Calculated properties

Crystal	System	Theory	Remark	Peak recoil kinetic energy of any single O atom in the slab [eV]	Peak recoil kinetic energy of any single Si atom in the slab [eV]	Peak recoil kinetic energy of any single F atom in the slab [eV]
restructured form of amorphous SiO2 with F	one impact of a neutral 25 eV Kr atom, incident along the normal, aimed at a point 0.1 Å from the highest Si atom, on a line that passes 0.89 Å from F 0.8 Å above the top and 0.10 Å from Si 0.4 Å below the top, slab at 0 K	r²SCAN molecular dynamics	the total energy wasn't well conserved; one trajectory, not a mean; a learned potential made the glass	1.46	1.84	7.85